Computed values

## orthorhombic HfZr7Si10Se2 (Amm2)
r²SCAN results
energy relative to competing phases: 9 meV/atom
electronic DOS g(E_F): 0.26 per eV per atom

## triclinic Sn8W8O33 (P1)
r2SCAN+U results
energy relative to competing phases: 55 meV/atom

## orthorhombic Zn5In4As4Te5 (Imm2)
r2SCAN+rVV10 results
energy relative to competing phases: 7 meV/atom

## rhombohedral CeTbSe3 (R3c)
r²SCAN results
energy relative to competing phases: 37 meV/atom

## rhombohedral Ti3W2C4N (R-3m)
r²SCAN results
remark: with spin-orbit coupling
energy relative to competing phases: 31 meV/atom

## monoclinic Ti4Pd20AgAu11In4 (P2/m)
r²SCAN results
energy relative to competing phases: 27 meV/atom

## monoclinic Pb17BiTi6O36 (Cm)
r2SCAN+rVV10 results
energy relative to competing phases: 118 meV/atom

## orthorhombic ZrGa2Ge (Cmcm)
r²SCAN results
energy relative to competing phases: 31 meV/atom
electronic DOS g(E_F): 0.26 per eV per atom

## orthorhombic AlB12C6N10 (Amm2)
r²SCAN results
energy relative to competing phases: 93 meV/atom

## monoclinic Ca2MgCdS4 (P2/m)
r2SCAN+rVV10 results
energy relative to competing phases: 41 meV/atom

## cubic ScHf3P4 (Pm-3m)
r2SCAN+rVV10 results
remark: with spin-orbit coupling
energy relative to competing phases: 41 meV/atom

## cubic ThPd3 (Pm-3m)
r²SCAN results
energy relative to competing phases: 42 meV/atom
electronic DOS g(E_F): 0.38 per eV per atom

## hexagonal HfWC2 (P63/mmc)
r²SCAN results
energy relative to competing phases: 18 meV/atom
electronic DOS g(E_F): 0.03 per eV per atom

## Ni5Zn3Ga2 (C2/m)
r²SCAN results
energy relative to competing phases: 3 meV/atom
electronic DOS g(E_F): 0.42 per eV per atom

## hexagonal Hg3MoTe2 (P-6m2)
r²SCAN results
remark: with spin-orbit coupling
energy relative to competing phases: 58 meV/atom

## orthorhombic Mg4NiO5 (Fdd2)
r2SCAN+U results
energy relative to competing phases: 81 meV/atom

## tetragonal Sn3O4 (tritin tetraoxide) (P42/mbc)
r²SCAN results
remark: with spin-orbit coupling
energy relative to competing phases: 42 meV/atom

## orthorhombic Ge7V3O20 (Cmmm)
r2SCAN+U results
energy relative to competing phases: 1 meV/atom

## half-Heusler HfPtSn
r2SCAN+rVV10 results
energy relative to competing phases: -221 meV/atom

## trigonal Zn3In2Ge3Te9 (P3m1)
r2SCAN+rVV10 results
energy relative to competing phases: 89 meV/atom

## MgIn3As3Te (C2/m)
r2SCAN+rVV10 results
energy relative to competing phases: 81 meV/atom
electronic DOS g(E_F): 0.16 per eV per atom

## trigonal Zr30BeIn4CBi18 (P31m)
r²SCAN results
energy relative to competing phases: 29 meV/atom
E_coh: 4.78 eV atom⁻¹
electronic DOS g(E_F): 0.43 per eV per atom

## orthorhombic Al5Mo7N14 (Cmcm)
r²SCAN results
energy relative to competing phases: 47 meV/atom
electronic DOS g(E_F): 0.14 per eV per atom

## rhombohedral Ba3Ge2Po6 (R-3c)
HSE06 results
remark: with spin-orbit coupling
energy relative to competing phases: 48 meV/atom

## orthorhombic BeSi4O9 (Ccc2)
r²SCAN results
energy relative to competing phases: 34 meV/atom

## monoclinic MgSi2O5 (P2/c)
r²SCAN results
energy relative to competing phases: 40 meV/atom

## orthorhombic Mo20FeSi42 (Immm)
r²SCAN results
energy relative to competing phases: 17 meV/atom
electronic DOS g(E_F): 0.08 per eV per atom

## Mg3Zn16AlO(OH)20F19 (P1)
r²SCAN results
energy relative to competing phases: 15 meV/atom

## trigonal Cd3Sn2TeI4Br4 (P-3m1)
r2SCAN+rVV10 results
energy relative to competing phases: 35 meV/atom

## monoclinic Lu12Zr11PO41N (Cm)
r²SCAN results
energy relative to competing phases: 146 meV/atom

## orthorhombic Mn2Rh4GaBi2 (Cmcm)
r²SCAN results
energy relative to competing phases: 181 meV/atom
electronic DOS g(E_F): 0.47 per eV per atom

## Nb24As17S10 (Cm)
r²SCAN results
energy relative to competing phases: 30 meV/atom
electronic DOS g(E_F): 0.18 per eV per atom